[r2SCAN] Cu3 Nb1 in Pmmn: formation energy from the elements = 0.08 eV/atom
[r2SCAN] Co1 La2 Ru1 Si2 in P4̄m2: formation energy from the elements = -0.74 eV/atom
[r2SCAN+U] Br4 Co1 Li2 in P2/m: formation energy from the elements = -1.29 eV/atom
[r2SCAN] C1 Se2 Te1 Y4 in P2/m: formation energy from the elements = -1.54 eV/atom
[r2SCAN+rVV10] Ag3 Br7 Pd1 in Cm: formation energy from the elements = -0.33 eV/atom
[r2SCAN+rVV10] KNiAs in C2/m: formation energy from the elements = -0.41 eV/atom
[r2SCAN+rVV10] C₈H₁₀BLiO₁₀ in P1̄: formation energy from the elements = -0.89 eV/atom
[r2SCAN] Al1 Cu1 Pd1 Zn1 in P4mm: formation energy from the elements = -0.47 eV/atom
[r2SCAN] Nb4CoPt3 in Pmm2: formation energy from the elements = -0.50 eV/atom
[r2SCAN+rVV10] Bi2 Sb1 Sc4 Te1 in P2/m: formation energy from the elements = -1.06 eV/atom
[r2SCAN] Ca2 Ga1 Si2 in C2/m: formation energy from the elements = -0.51 eV/atom
[r2SCAN+rVV10] C₆H₁₃InO₃ in P1: formation energy from the elements = -0.37 eV/atom
[r2SCAN] La1 O1 P1 Ti1 in P4/nmm: formation energy from the elements = -2.32 eV/atom
[r2SCAN+rVV10] magnesium closo-dodecaborate in Cc: formation energy from the elements = -0.25 eV/atom
[r2SCAN+rVV10] Ag3 Br6 Cl2 Ru1 in C2/m: formation energy from the elements = -0.44 eV/atom
[r2SCAN+U] cobalt manganite in P4₁: formation energy from the elements = -1.81 eV/atom
[r2SCAN+U] Mn1 O9 Sb2 Sr3 in P3̄m1: formation energy from the elements = -2.47 eV/atom
[r2SCAN] Cu2 La1 Na1 P2 in P3̄m1: formation energy from the elements = -0.83 eV/atom
[r2SCAN] B2 Ce1 Cs2 O6 in R3̄m: formation energy from the elements = -2.75 eV/atom
[r2SCAN+U] Br6 Na1 Np1 Rb2 in P2₁/c: formation energy from the elements = -1.98 eV/atom
[r2SCAN+U] Ba3 Fe2 O9 Sc1 in P3̄m1: formation energy from the elements = -2.51 eV/atom
[r2SCAN] As1 C2 Sb1 Ta4 in P6̄m2: formation energy from the elements = -0.51 eV/atom
[r2SCAN] Mg4 Sn5 in I4/mmm: formation energy from the elements = 0.01 eV/atom
[r2SCAN] TlCu7S4 in P4/n: formation energy from the elements = -0.23 eV/atom